Simulation summary

LDA predicts that Al2Ge2O7 (space group P2_1/c, #14) (remark: doubtful) has a directional harmonic mean hole mass ⟨1/mh*⟩⁻¹ of 1.778 mₑ.

WC gives Ga3PAsSb (space group Cmc2_1, #36) (remark: doubtful: the gap is so narrow that the bands may be inverted) a directional harmonic mean hole mass ⟨1/mh*⟩⁻¹ of 0.071 mₑ.

PBEsol gives LuOH (space group R-3m, #166) a directional harmonic mean hole mass ⟨1/mh*⟩⁻¹ of 0.740 mₑ.

r2SCAN+D4+SOC gives BaPo (space group Fm-3m) a directional harmonic mean hole mass ⟨1/mh*⟩⁻¹ of 0.242 mₑ.

r2SCAN gives Ca4CuAg3Te4F4 (space group I-42m) (remark: doubtful) a directional harmonic mean hole mass ⟨1/mh*⟩⁻¹ of 0.532 mₑ.

rev-vdW-DF2 gives Li2CdSiTe4 (space group I-42m, #121) (remark: doubtful) a directional harmonic mean hole mass ⟨1/mh*⟩⁻¹ of 0.369 mₑ.

r2SCAN+D3(BJ) gives a two-dimensional crystal of 2H-WS2 (2L) a directional harmonic mean hole mass ⟨1/mh*⟩⁻¹ of 0.919 mₑ.

rVV10 predicts that a two-dimensional crystal of W2Mo3S9Se (space group Cm, #8) (1 monolayer) (remark: doubtful) has a directional harmonic mean hole mass ⟨1/mh*⟩⁻¹ of 0.537 mₑ.

PBEsol predicts that CdHgZn3Te5 (space group R3m, #160) has a directional harmonic mean hole mass ⟨1/mh*⟩⁻¹ of 0.112 mₑ, a VRH shear modulus G of 18.75 GPa, a Hill-averaged Young's modulus of 49.51 GPa, a single-crystal elastic constant C11 of 73.45 GPa and a single-crystal elastic constant C12 of 31.71 GPa.

PBEsol predicts that Mg4ZnS4Se (space group Cm, #8) has a directional harmonic mean hole mass ⟨1/mh*⟩⁻¹ of 0.426 mₑ.

r2SCAN gives Cu3Ga3S2O4 (space group P-1, #2) a directional harmonic mean hole mass ⟨1/mh*⟩⁻¹ of 2.227 mₑ.

LDA predicts that K2Pb2AsSb (space group P3m1, #156) (remark: doubtful: the gap is so narrow that the bands may be inverted) has a directional harmonic mean hole mass ⟨1/mh*⟩⁻¹ of 0.368 mₑ.